Simulation summary

Task: estimate the HSE06 hybrid DFT result for O on N's site next to interstitial N in wurtzite AlN [P63mc].
Answer: association energy (> 0 is attractive) for Fermi level in the middle of the gap 1.26 eV and association energy (> 0 is attractive) for neutral defects 3.86 eV

Q: What does PBE0 give for Mg incorporated on the Ga sublattice complexed with the Ga self-interstitial (Mg<sub>Ga</sub>–Ga<sub>i</sub>) in β-Ga<sub>2</sub>O<sub>3</sub> [C2/m]?
A: The association energy (> 0 is attractive) for (Mg<sub>Ga</sub>-Ga<sub>i</sub>)<sup>2+</sup> from Mg<sub>Ga</sub><sup>-</sup> + Ga<sub>i</sub><sup>3+</sup> is 1.65 eV and the association energy (> 0 is attractive) for (Mg<sub>Ga</sub>-Ga<sub>i</sub>)<sup>0</sup> from Mg<sub>Ga</sub><sup>-</sup> + Ga<sub>i</sub><sup>+</sup> is 0.47 eV.